Calculations on the aqueous half-reaction [Cu(CHO2)(H2O)5]⁺ + e⁻ ⇌ [Cu(CHO2)(H2O)2] + 3 H2O (ligand, in any protonation state: formate) with ωB97M-V/SMD//B3LYP-D4 with no outer waters and a literature proton hydration energy (remark: this method missed its lab check; the method's mean absolute error on like measurements is 0.49 V) yield a standard reduction potential on the SHE scale of 0.58 V.

Calculations on the aqueous half-reaction [WO(OH)3(H2O)2] + H⁺ + e⁻ ⇌ [W(OH)4(H2O)2] with r2SCAN-D4/SMD//B3LYP-D4 with no outer waters (remark: the same calculation in ωB97M-V/SMD missed its lab check; the method's mean absolute error on like measurements is 0.26 V) yield a standard reduction potential on the SHE scale of -1.12 V.

With r2SCAN-D4/SMD//B3LYP-D4 with no outer waters and a literature proton hydration energy, we obtain for the aqueous half-reaction [CuI(H2O)4]⁺ + e⁻ ⇌ [CuI(H2O)3] + H2O (remark: the same calculation in ωB97M-V/SMD missed its lab check; the method's mean absolute error on like measurements is 0.26 V) a standard reduction potential on the SHE scale of 0.44 V.

Calculations on the aqueous half-reaction [AuCl(H2O)3]²⁺ + 2 e⁻ ⇌ [AuCl(H2O)] + 2 H2O with PBE0-D3(BJ)/SMD//B3LYP-D4 with no outer waters and a literature proton hydration energy (remark: the same calculation in ωB97M-V/SMD missed its lab check; the method's mean absolute error on like measurements is 0.38 V) yield a standard reduction potential on the SHE scale of 1.99 V.

With ωB97M-V/C-PCM//B3LYP-D4 with no outer waters and a literature proton hydration energy, we obtain for the aqueous half-reaction [SeO2(OH)2] + 2 e⁻ ⇌ [SeO3]²⁻ + H2O (remark: the same calculation in ωB97M-V/SMD missed its lab check) a standard reduction potential on the SHE scale of 0.53 V.

With ωB97M-V/C-PCM//B3LYP-D4 with no outer waters and a literature proton hydration energy, we obtain for the aqueous half-reaction [SnCl2(H2O)4]²⁺ + 2 e⁻ ⇌ [SnCl2(H2O)2] + 2 H2O (remark: the same calculation in ωB97M-V/SMD missed its lab check) a standard reduction potential on the SHE scale of 1.32 V.

Calculations on the aqueous half-reaction [Cu(C3H6NO2)(H2O)3]⁺ + e⁻ ⇌ [Cu(C3H6NO2)(H2O)] + 2 H2O (ligand, in any protonation state: L-alaninate) with r2SCAN-D4/SMD//B3LYP-D4 with 12 explicit outer waters (remark: the method's mean absolute error on like measurements is 0.30 V) yield a standard reduction potential on the SHE scale of -0.18 V.

Calculations on the aqueous half-reaction [Ce(HO2)(H2O)7]³⁺ + e⁻ ⇌ [Ce(HO2)(H2O)6]²⁺ + H2O (ligand, in any protonation state: peroxide) with r2SCAN-D4/SMD//B3LYP-D4 with no outer waters and a literature proton hydration energy (remark: the same calculation in ωB97M-V/SMD missed its lab check; the method's mean absolute error on like measurements is 0.26 V; Ce's f orbital was held fixed, which can move it by several kJ/mol) yield a standard reduction potential on the SHE scale of 0.79 V.

Calculations on the aqueous half-reaction [MoOF2(OH)2]⁻ + H2O + H⁺ + e⁻ ⇌ [MoF2(OH)3(H2O)]⁻ with ωB97M-V/SMD//B3LYP-D4 with 12 explicit outer waters (remark: the method's mean absolute error on like measurements is 0.19 V) yield a standard reduction potential on the SHE scale of -0.12 V.

Calculations on the aqueous half-reaction [MoO(OH)3(H2O)] + H2O + H⁺ + e⁻ ⇌ [Mo(OH)4(H2O)2] with ωB97M-V/SMD//B3LYP-D4 with no outer waters (remark: this method missed its lab check; the method's mean absolute error on like measurements is 0.49 V) yield a standard reduction potential on the SHE scale of -0.40 V.

Calculations on the aqueous half-reaction [Ce(C3H3O4)(OH)(H2O)6]²⁺ + H2O + e⁻ ⇌ [Ce(C3H2O4)(H2O)8]⁺ (ligand, in any protonation state: malonate) with r2SCAN-D4/SMD//B3LYP-D4 with 12 explicit outer waters (remark: the method's mean absolute error on like measurements is 0.30 V; Ce's f orbital was held fixed, which can move it by several kJ/mol) yield a standard reduction potential on the SHE scale of 0.83 V.

Calculations on the one-electron reduction of [Ru(C2O4)(H2O)4]⁺ to [Ru(C2O4)(H2O)4] in aqueous solution (ligand, in any protonation state: oxalate) with PBE0-D3(BJ)/SMD//B3LYP-D4 with 12 explicit outer waters (remark: the method's mean absolute error on like measurements is 0.19 V) yield a standard reduction potential on the SHE scale of -0.24 V.

With r2SCAN-D4/SMD//B3LYP-D4 with 12 explicit outer waters, we obtain for the aqueous half-reaction [MoO(OH)2(H2O)3]⁺ + e⁻ ⇌ [Mo(OH)4(H2O)2] (remark: the method's mean absolute error on like measurements is 0.30 V) a standard reduction potential on the SHE scale of -0.60 V.

Calculations on the aqueous half-reaction [RuOF5]⁻ + 2 H⁺ + 2 e⁻ ⇌ [RuF5(H2O)]⁻ with ωB97M-V/SMD//B3LYP-D4 with no outer waters (remark: this method missed its lab check; the method's mean absolute error on like measurements is 0.49 V; a closed shell was kept, though an open one is lower) yield a standard reduction potential on the SHE scale of 1.89 V.

With ωB97M-V/SMD//B3LYP-D4 with 12 explicit outer waters, we obtain for the aqueous half-reaction [Fe(OH)3(H2O)3] + H⁺ + e⁻ ⇌ [Fe(OH)2(H2O)4] (remark: the method's mean absolute error on like measurements is 0.19 V) a standard reduction potential on the SHE scale of 0.74 V.

Calculations on the aqueous half-reaction [Au(OH)2(H2O)2]⁺ + 2 H⁺ + 2 e⁻ ⇌ [Au(H2O)2]⁺ + 2 H2O with r2SCAN-D4/SMD//B3LYP-D4 with 12 explicit outer waters (remark: the method's mean absolute error on like measurements is 0.30 V) yield a standard reduction potential on the SHE scale of 1.01 V.

Calculations on the aqueous half-reaction [RuO2F2(OH)]⁻ + H2O + 2 H⁺ + 2 e⁻ ⇌ [RuF2(OH)3(H2O)]⁻ with PBE0-D3(BJ)/SMD//B3LYP-D4 with no outer waters (remark: the same calculation in ωB97M-V/SMD missed its lab check; the method's mean absolute error on like measurements is 0.38 V) yield a standard reduction potential on the SHE scale of 1.01 V.

Calculations on the aqueous half-reaction [CoF3(H2O)3] + e⁻ ⇌ [CoF3(H2O)3]⁻ with PBE0-D3(BJ)/SMD//B3LYP-D4 with 12 explicit outer waters (remark: the method's mean absolute error on like measurements is 0.19 V) yield a standard reduction potential on the SHE scale of 1.91 V.

With PBE0-D3(BJ)/SMD//B3LYP-D4 with 12 explicit outer waters, we obtain for the aqueous half-reaction [CrO3F2]²⁻ + H2O + 3 H⁺ + 3 e⁻ ⇌ [CrF2(OH)3(H2O)]²⁻ (remark: the method's mean absolute error on like measurements is 0.19 V) a standard reduction potential on the SHE scale of 1.53 V.

With ωB97M-V/SMD//B3LYP-D4 with 12 explicit outer waters, we obtain for the aqueous half-reaction [Co(C2H6O7P2)(H2O)4]⁺ + e⁻ ⇌ [Co(C2H6O7P2)(H2O)4] (ligand, in any protonation state: 1-hydroxyethane-1,1-diphosphonate) (remark: the method's mean absolute error on like measurements is 0.19 V) a standard reduction potential on the SHE scale of 1.88 V.

Calculations on the one-electron reduction of [FeF2(H2O)4]⁺ to [FeF2(H2O)4] in aqueous solution with PBE0-D3(BJ)/SMD//B3LYP-D4 with 12 explicit outer waters (remark: the method's mean absolute error on like measurements is 0.19 V) yield a standard reduction potential on the SHE scale of 0.60 V.

With ωB97M-V/SMD//B3LYP-D4 with 12 explicit outer waters, we obtain for the aqueous half-reaction [Pt(OH)3(H2O)3]⁺ + 2 H⁺ + 2 e⁻ ⇌ [Pt(OH)(H2O)3]⁺ + 2 H2O (remark: the method's mean absolute error on like measurements is 0.19 V) a standard reduction potential on the SHE scale of 0.95 V.

Calculations on the aqueous half-reaction [VO(H2O)5]²⁺ + e⁻ ⇌ [V(OH)2(H2O)4]⁺ with ωB97M-V/C-PCM//B3LYP-D4 with no outer waters and a literature proton hydration energy (remark: the same calculation in ωB97M-V/SMD missed its lab check) yield a standard reduction potential on the SHE scale of 0.94 V.

Calculations on the aqueous half-reaction [Cu(C3H2O4)2(H2O)]²⁻ + e⁻ ⇌ [Cu(C3H2O4)2(H2O)]³⁻ (ligand, in any protonation state: malonate) with PBE0-D3(BJ)/SMD//B3LYP-D4 with 12 explicit outer waters (remark: the method's mean absolute error on like measurements is 0.19 V) yield a standard reduction potential on the SHE scale of -0.33 V.

Calculations on the aqueous half-reaction [Ni(H2O)6]³⁺ + e⁻ ⇌ [Ni(H2O)6]²⁺ with ωB97M-V/SMD//B3LYP-D4 with no outer waters and a literature proton hydration energy (remark: this method missed its lab check; the method's mean absolute error on like measurements is 0.49 V) yield a standard reduction potential on the SHE scale of 3.98 V.

Calculations on the addition of one electron and one H⁺ to [Ru(OH)3(H2O)3]⁺ to give [Ru(OH)2(H2O)4]⁺ in aqueous solution with LC-ωPBE-D3(BJ)/SMD//B3LYP-D4 with no outer waters (remark: the same calculation in ωB97M-V/SMD missed its lab check; the method's mean absolute error on like measurements is 0.44 V) yield a standard reduction potential on the SHE scale of 1.03 V.

With ωB97M-V/SMD//B3LYP-D4 with no outer waters and a literature proton hydration energy, we obtain for the aqueous half-reaction [Ge(OH)3(H2O)2]⁺ + 2 e⁻ ⇌ [Ge(OH)3]⁻ + 2 H2O (remark: this method missed its lab check; the method's mean absolute error on like measurements is 0.49 V) a standard reduction potential on the SHE scale of -0.11 V.

Calculations on the aqueous half-reaction [Cu(C2O4)2(H2O)]²⁻ + e⁻ ⇌ [Cu(C2O4)2]³⁻ + H2O (ligand, in any protonation state: oxalate) with ωB97M-V/C-PCM//B3LYP-D4 with no outer waters and a literature proton hydration energy (remark: the same calculation in ωB97M-V/SMD missed its lab check) yield a standard reduction potential on the SHE scale of -0.68 V.

With PBE0-D3(BJ)/SMD//B3LYP-D4 with no outer waters and a literature proton hydration energy, we obtain for the one-electron reduction of [Mo(OH)3(H2O)3]⁺ to [Mo(OH)3(H2O)3] in aqueous solution (remark: the same calculation in ωB97M-V/SMD missed its lab check; the method's mean absolute error on like measurements is 0.38 V) a standard reduction potential on the SHE scale of -0.75 V.

Calculations on the aqueous half-reaction [VOF2(HF)2(H2O)]⁺ + e⁻ ⇌ [VF4(H2O)2] with r2SCAN-D4/SMD//B3LYP-D4 with no outer waters and a literature proton hydration energy (remark: the same calculation in ωB97M-V/SMD missed its lab check; the method's mean absolute error on like measurements is 0.26 V) yield a standard reduction potential on the SHE scale of 2.37 V.

Calculations on the aqueous half-reaction [RuO2F(OH)(H2O)] + H2O + 2 e⁻ ⇌ [RuF(OH)5]²⁻ with LC-ωPBE-D3(BJ)/SMD//B3LYP-D4 with no outer waters and a literature proton hydration energy (remark: the same calculation in ωB97M-V/SMD missed its lab check; the method's mean absolute error on like measurements is 0.44 V; a species may have a lower form) yield a standard reduction potential on the SHE scale of 0.75 V.

Calculations on the aqueous half-reaction [MoOF3(HF)(H2O)] + e⁻ ⇌ [MoF4(OH)(H2O)]⁻ with PBE0-D3(BJ)/SMD//B3LYP-D4 with no outer waters and a literature proton hydration energy (remark: the same calculation in ωB97M-V/SMD missed its lab check; the method's mean absolute error on like measurements is 0.38 V) yield a standard reduction potential on the SHE scale of 0.17 V.